{"compound": "NaCuS", "space_group": "P63/mmc", "method": "DFT-PBEsol", "heat of formation [eV atom⁻¹]": -0.68}
{"compound": "CrTiV", "space_group": "Imma", "method": "HSEsol", "calculated electronic band gap [eV]": 0.00}
{"compound": "La2NiGaO6", "space_group": "C2/m", "system": "spins ferromagnetic", "method": "DFT-PBEsol", "volume per atom [Å³/atom]": 11.4}
{"compound": "Cu4GeHg2S4Se4Si", "space_group": "P1", "method": "DFT-HSE06", "lattice parameter a [Å]": 6.675, "length of lattice vector b [Å]": 6.735, "c-axis length [Å]": 7.971, "ρ_calc [g/cc]": 5.821, "average nearest-neighbor distance [Å]": 2.306, "d_min(Hg–first shell) [Å]": 2.574}
{"compound": "AsP3Sc8Te4", "space_group": "R-3m", "method": "DFT-PBEsol", "heat of formation [eV atom⁻¹]": -1.44}
{"compound": "Ga2N5Sc3", "space_group": "C2/m", "system": "biaxial ε∥ = +3%, (010) plane", "method": "r2SCAN0", "calculated electronic band gap [eV]": 3.29}
{"compound": "As4Sn3", "space_group": "P-43m", "system": "external pressure of 2 GPa", "method": "DFT-r2SCAN", "electron effective mass [m₀]": 0.28}
{"compound": "AgCl6Cs2Sc", "space_group": "Fm-3m", "method": "DFT-PBEsol", "heat of formation [eV atom⁻¹]": -1.87}